Computed values

## diffusion of the pair of substitutional In and a vacancy on Ni sites along the Σ5 (310)[001] symmetric tilt grain boundary in CsCl-type NiAl
RPBE results
remark: not checked against measurements
point-defect segregation energy from bulk NiAl (negative if exothermic): -2.45 eV